Computed values

(001)-oriented NiHfAs₂ surface (Pnma, #62), 19.4 Å film by TASK -> DOS within ~0.2 eV of EF 0.458 states/eV per atom
wurtzite ZnO (P6₃mc, #186), Mo_Zn center, 1 in 18 by PBEsol (remark: doubtful) -> net spin magnetisation per cell 2 μ_B
(010)-oriented Cs₂K₂OsO₄ surface (C2/m, #12), 6.4 Å film by PBEsol -> largest local magnetic moment (spin contribution) 0.812 μ_B
TaMn5Al4 (P4/mmm), (110) surface, 8.4 Å film by r2SCAN -> work function φ 4.62 eV
Ca₂LaNi (P4mm, #99) by MACE-MPA-0 (machine-learned potential) (remark: without LO-TO splitting) -> highest optical phonon frequency at Γ 158 cm^-1
(111)-oriented Te surface (Pm3̄m, #221), 9.1 Å film by r2SCAN -> work function φ 4.61 eV [observed: Te (P3121): work function 4.73 eV (thermal work function)]
MnFe₂Si (Fm3̄m, #225), W_Fe center, 1 in 16 by PBEsol -> unit cell dimension a 5.557 Å, average bond length at the dopant site (8 nearest neighbors) 2.469 Å, relative change in volume per atom 2.027 %
(001)-oriented CoPt₂ surface (I4₁/amd, #141), 5.7 Å film by PBEsol+DMFT -> long-time d-shell moment in the paramagnet (maximum over sites) 1.887 μ_B, largest instantaneous d-shell moment m_inst 2.010 μ_B
Ga₂Si₂O₇ (C2/m, #12) by HSE06 -> formation energy -2.42 eV per atom
Sc₄InGaON₅ (P1, #1), close pair by LDA -> calculated width of the largest electronic gap close to EF 1.035 eV, calculated ε(lowest unoccupied) − ε(highest occupied) 0.000 eV
SrZrO3 (Imma) by MACE-MPA-0 (machine-learned potential) -> formation energy -3.40 eV per atom [observed: SrZrO3 (Pnma): formation enthalpy -422.6 kcal/mol (298 K)]
CaLaCuSe₂Te (Cmcm, #63), Pb_Cu center, 1 in 6 by r2SCAN+rVV10 -> calculated width of the largest electronic gap close to EF 0.696 eV, calculated ε(lowest unoccupied) − ε(highest occupied) 0.000 eV